Al-doped polar orthorhombic Hf0.25Zr0.75O2 (Pca2₁) with Al on 6.25% of cation sites and charge-compensating vacancies on 1.56% of O sites, stress-free, one quasi-random Zr23Hf7Al2O63 cell, uniform polarization reversal with the polar and spacer layers swapping roles / PBEsol (remark: not checked against measurements) / energy barrier for polarization reversal: 33.4 meV per formula unit / energy of the switched state referenced to the as-built state, dopants staying on the same sites: 24.7 meV per formula unit / Ps along c (ΔP/2): 41.8 μC/cm2
layer-doped Pca21 HfO2 (Y cation fraction 6.25%, adjacent cation planes parallel to the ab plane filled in succession, charge compensated by vacancies on 1.56% of the O sublattice), stress-free, Hf30Y2O63 cell, uniform polarization reversal with oxygen crossing the cation planes, through Pbcm / PBEsol (remark: not checked against measurements) / energy barrier for polarization reversal: 157.6 meV per formula unit / energy of the switched state referenced to the as-built state, dopants staying on the same sites: -0.1 meV per formula unit / Ps along c (ΔP/2): 65.8 μC/cm2
Pca2_1 Hf0.5Zr0.5O2:(La,Gd) with 3.12% La and 3.12% Gd on the cation sublattice and 1.56% charge-compensating V_O on the O sublattice, stress-free, one quasi-random Hf15Zr15LaGdO63 cell, uniform polarization reversal through the tetragonal structure / PBEsol (remark: not checked against measurements) / energy barrier for polarization reversal: 51.1 meV per formula unit / energy of the switched state referenced to the as-built state, dopants staying on the same sites: 27.4 meV per formula unit / Ps along c (ΔP/2): 48.4 μC/cm2
Sr and Si co-doped wurtzite GaN (4.17% and 4.17% of cation sites, respectively), stress-free, one quasi-random Ga44Sr2Si2N48 cell, lowest unconstrained path found for polarization reversal in 48 formula units / r²SCAN (remark: not checked against measurements) / energy barrier for polarization reversal: 105.0 meV per formula unit
polar orthorhombic (Pca21) Hf0.5Zr0.5O2 with La on 6.25% of the cation sites and Ta on 6.25% of the cation sites, (001) film at 0% biaxial strain, one quasi-random Hf14Zr14La2Ta2O64 cell, lowest unconstrained path found for polarization reversal in 32 formula units / LDA (remark: not checked against measurements; its saddle is one of uniform reversal) / energy barrier for polarization reversal: 25.6 meV per formula unit
polar orthorhombic (Pca21) ZrO2 with Se on 1.56% of the anion sites, stress-free, Zr32O63Se cell, uniform polarization reversal with oxygen crossing the cation planes, through Pbcm / HSE06 on r2SCAN+rVV10 geometries (remark: not checked against measurements) / energy barrier for polarization reversal: 137.9 meV per formula unit
Pca2₁ Hf0.5Zr0.5O2 with an uncompensated oxygen-vacancy concentration of 3.12% of the O sublattice, (111) film at 0% biaxial strain, one quasi-random Hf16Zr16O62 cell, uniform polarization reversal with the polar and spacer layers swapping roles / LDA (remark: not checked against measurements) / energy barrier for polarization reversal: 61.4 meV per formula unit / energy of the switched state referenced to the as-built state, dopants staying on the same sites: 13.8 meV per formula unit / Ps along c (ΔP/2): 57.9 μC/cm2
Pca2₁ ZrO2 with 12.5% Ti on the cation sites, (001) film at +2% biaxial strain, one quasi-random Zr28Ti4O64 cell, lowest unconstrained path found for polarization reversal in 32 formula units / r2SCAN+rVV10 (remark: not checked against measurements; the path passes a structure below both polar states; its saddle is one of uniform reversal) / energy barrier for polarization reversal: 0.3 meV per formula unit
polar Pca2₁ phase of ZrO2 with 3.12 cat.% Ge and 3.12 cat.% Sn, stress-free, one quasi-random Zr30GeSnO64 cell, uniform polarization reversal through the tetragonal structure / r²SCAN (remark: not checked against measurements) / energy barrier for polarization reversal: 24.0 meV per formula unit / energy of the switched state referenced to the as-built state, dopants staying on the same sites: 4.6 meV per formula unit / Ps along c (ΔP/2): 44.9 μC/cm2
polar orthorhombic (Pca21) Hf0.5Zr0.5O2 with Ti on 12.5% of the cation sites, (111) film at +2% biaxial strain, one quasi-random Hf14Zr14Ti4O64 cell, lowest unconstrained path found for polarization reversal in 32 formula units / r2SCAN+rVV10 (remark: not checked against measurements) / energy barrier for polarization reversal: 25.3 meV per formula unit
wurtzite AlN with Sr on 25% of the cation sites and Zr on 25% of the cation sites, stress-free, one quasi-random Al24Sr12Zr12N48 cell, uniform polarization reversal through the layered hexagonal structure / HSE06 on r2SCAN+rVV10 geometries (remark: not checked against measurements) / energy barrier for polarization reversal: 183.0 meV per formula unit
wurtzite GaN with 33.3% Lu on the cation sublattice, (0001) film at -2% biaxial strain, one quasi-random Ga32Lu16N48 cell, uniform polarization reversal through the layered hexagonal structure / PBEsol (remark: not checked against measurements) / energy barrier for polarization reversal: 424.0 meV per formula unit / energy of the switched state referenced to the as-built state, dopants staying on the same sites: 1.9 meV per formula unit / Ps along c (ΔP/2): 121.6 μC/cm2
Ga-doped polar orthorhombic Hf0.25Zr0.75O2 (Pca2₁) with Ga on 6.25% of cation sites and charge-compensating vacancies on 1.56% of O sites, stress-free, one quasi-random Zr23Hf7Ga2O63 cell, lowest unconstrained path found for polarization reversal in 32 formula units / LDA (remark: not checked against measurements) / energy barrier for polarization reversal: 29.1 meV per formula unit
wurtzite AlN with Ca on 16.7% of the cation sites and Hf on 16.7% of the cation sites, (0001) film at -2% biaxial strain, one quasi-random Al32Ca8Hf8N48 cell, uniform polarization reversal through the layered hexagonal structure / PBEsol (remark: not checked against measurements) / energy barrier for polarization reversal: 395.7 meV per formula unit / energy of the switched state referenced to the as-built state, dopants staying on the same sites: -13.7 meV per formula unit / Ps along c (ΔP/2): 123.0 μC/cm2
Pca2₁ ZrO2 with an uncompensated oxygen-vacancy concentration of 3.12% of the O sublattice, (001) film at -2% biaxial strain, Zr32O62 cell, uniform polarization reversal with oxygen crossing the cation planes, through Pbcm / HSE06 on r2SCAN+rVV10 geometries (remark: not checked against measurements) / energy barrier for polarization reversal: 133.7 meV per formula unit
polar orthorhombic (Pca21) Hf0.5Zr0.5O2 with Y on 3.12% of the cation sites and H on 1.56% of the anion sites, stress-free, one quasi-random Zr16Hf15YO63H cell, uniform polarization reversal with the polar and spacer layers swapping roles / HSE06 on r2SCAN+rVV10 geometries (remark: not checked against measurements; may be too low, as this method's own top may lie elsewhere; another path to the same state is lower) / energy barrier for polarization reversal: 52.4 meV per formula unit